Calculated properties

Formula	Method	Remark	log10(k_rev/s⁻¹) at 300 °C, per site at unit coverages
reaction Ni(cyclo[C(CHCH3)CHCHCHCH])(EtCp)* → Ni(EtCp)* + cyclo[C(CHCH3)CHCHCHCH]* on Ni/Si-terminated NiSi(010) (axes b < a < c)	harmonic transition-state theory on rev-vdW-DF2	this method missed its lab check on barriers; the surface itself rearranges	-2.7